First-principles data

Mo atom dissolved interstitially in amorphous ZrSiO4, charge +5, Fermi level at mid-gap, mean over cells' lowest sites; r2SCAN+rVV10 on r2SCAN geometries (remark: not checked against measurements; a learned potential made the glass); E_sol vs. bulk Mo: 1.89 eV; insertion energy relative to an isolated Mo atom: -4.09 eV
nickel monosilicide (Pnma), Si-site Cr, rich limits set by the pure elements or spontaneous vacancies, ignoring other compounds; optB86b-vdW on r2SCAN geometries (remark: not checked against measurements); heat of solution of bulk chromium at the Ni-rich limit: 1.06 eV; heat of solution of bulk chromium at the Si-rich limit: 2.04 eV
Ni2Al3 (P-3m1), Ni-site Li, rich limits set by the pure elements or spontaneous vacancies, ignoring other compounds; RPBE on r2SCAN geometries (remark: not checked against measurements); heat of solution of bulk lithium at the Ni-rich limit: 1.53 eV; heat of solution of bulk lithium at the Al-rich limit: 0.04 eV
zirconium mononitride (Fm-3m), N-site In; PBEsol on r2SCAN geometries (remark: not checked against measurements); solution energy of In relative to bulk In and N2: 10.27 eV
W2N (I41/amd), Pd on N's site; optB86b-vdW on r2SCAN geometries (remark: not checked against measurements; the host's order may not be its lowest); solution energy of Pd relative to bulk Pd and N2: 6.35 eV
OsAl (Pm-3m), Al-site Pd; r2SCAN (remark: not checked against measurements); heat of solution of palladium (references: bulk Pd and bulk Al): 2.27 eV
RuTi (Pm-3m), Ru-site Si; optB86b-vdW on r2SCAN geometries (remark: not checked against measurements); heat of solution of silicon (references: bulk Si and bulk Ru): 0.87 eV
Pd2Si (P-62m), interstitial Cl, most stable site, Cl next to 9 Pd and 2 Si, host Si displaced off the lattice sites, Cl taken from HCl with release of H2; PBEsol on rescaled r2SCAN geometries (remark: not checked against measurements); energy of solution ΔE_sol (ZPE not included): 3.46 eV; solution energy including r2SCAN zero-point energy: 3.44 eV
dimolybdenum carbide (Pbcn), C-site Si, rich limits set by the pure elements or spontaneous vacancies, ignoring other compounds; PBEsol on r2SCAN geometries (remark: not checked against measurements); heat of solution of bulk silicon at the Mo-rich limit: 2.64 eV; heat of solution of bulk silicon at the C-rich limit: 3.24 eV
titanium monosilicide (Pnma), Si-site vanadium; PBEsol on r2SCAN geometries (remark: not checked against measurements); heat of solution of vanadium (references: bulk V and bulk Si): 2.72 eV
cobalt disilicide (Fm-3m), Si-site Rh; PBEsol on r2SCAN geometries (remark: not checked against measurements); heat of solution of rhodium (references: bulk Rh and bulk Si): 0.96 eV
zirconium diboride (P6/mmm), Li interstitial; optB86b-vdW on r2SCAN geometries (remark: not checked against measurements; may not be converged with the cell's size); E_sol(Li) vs. bulk Li: 5.74 eV
molybdenum disilicide (I4/mmm), Mo-site Ga, rich limits set by the pure elements or spontaneous vacancies, ignoring other compounds; PBEsol on r2SCAN geometries (remark: not checked against measurements; may not be converged with the cell's size); heat of solution of bulk gallium at the Mo-rich limit: 4.42 eV; heat of solution of bulk gallium at the Si-rich limit: 2.62 eV
titanium silicocarbide (P6_3/mmc), C-site Rh; PBEsol on r2SCAN geometries (remark: not checked against measurements); Rh impurity formation energy, referenced to bulk Rh and diamond: 4.91 eV
niobium metal (Im-3m), Cr on a lattice site; PBEsol on r2SCAN geometries (remark: not checked against measurements); E_sol(Cr) vs. bulk Cr: 0.60 eV
extra Ti atom in organosilicate glass (SiCOH), CH2 bridge fraction 25%, charge +1, Fermi level at mid-gap, mean over cells' lowest sites; HSE06 on r2SCAN geometries (remark: not checked against measurements; the glass is a bond-switching model); insertion energy relative to an isolated Ti atom: -3.00 eV
hafnium monocarbide (Fm-3m), Hf-site Zn, rich limits set by the pure elements or spontaneous vacancies, ignoring other compounds; RPBE on r2SCAN geometries (remark: not checked against measurements); heat of solution of bulk zinc at the Hf-rich limit: 5.45 eV; heat of solution of bulk zinc at the C-rich limit: 4.33 eV
a-SiOₓ (x = 1.5, Si44O66 model), one Ar atom, at one cell's lowest site, centred 3.1 Å from the nearest atom of the undisturbed glass, closest contact Ar to O 3.13 Å; r2SCAN+rVV10 (remark: not checked against measurements; the glass is a bond-switching model); gas insertion energy E_ins (w.r.t. the free gas, negative for binding): -0.26 eV; zero-point correction to the dissolution energy: 0.01 eV
titanium disilicide (Cmcm), Ti-site Ag, rich limits set by the pure elements or spontaneous vacancies, ignoring other compounds; optB86b-vdW on r2SCAN geometries (remark: not checked against measurements); heat of solution of bulk silver at the Ti-rich limit: 4.43 eV; heat of solution of bulk silver at the Si-rich limit: 2.73 eV
an extra Co atom in amorphous Al2SiO5, charge +2, Fermi level at mid-gap, mean over cells' lowest sites; r2SCAN (remark: not checked against measurements; a learned potential made the glass); E_sol vs. bulk Co: 1.57 eV; insertion energy relative to an isolated Co atom: -3.06 eV
Mo3Si (Pm-3n), Co on Mo's site; optB86b-vdW on r2SCAN geometries (remark: not checked against measurements); heat of solution of cobalt (references: bulk Co and bulk Mo): 1.08 eV
tantalum monocarbide (Fm-3m), bound Br–vacancy pair, with the vacancy on the Ta site,, Br next to 5 Ta and 9 C, host C displaced off the lattice sites, including the vacancy's formation, Br taken from Br2 gas, removed Ta referred to the pure element; r2SCAN+rVV10 on rescaled r2SCAN geometries (remark: not checked against measurements); energy of solution ΔE_sol (ZPE not included): 8.86 eV; solution energy including r2SCAN zero-point energy: 8.89 eV
TaN (P-62m), Sn on N's site; RPBE on r2SCAN geometries (remark: not checked against measurements; may not be converged with the cell's size); solution energy of Sn relative to bulk Sn and N2: 10.56 eV
RuAl (Pm-3m), Sb on Al's site; optB86b-vdW on r2SCAN geometries (remark: not checked against measurements); heat of solution of antimony (references: bulk Sb and bulk Al): 1.06 eV